Computed values

We ran r2SCAN on MgPd6Al8 in R-3 and found that its formation energy is -0.8 eV/atom.